formula; symmetry; theory; hole effective mass at 26° from [011] [m₀]; hole effective mass at 23° from the a* axis [m₀]; hole effective mass at 15° from [01−1] [m₀]
Li2TeO3 (lithium tellurite); P-1, #2; r²SCAN+rVV10; 3.1; 4.6; 11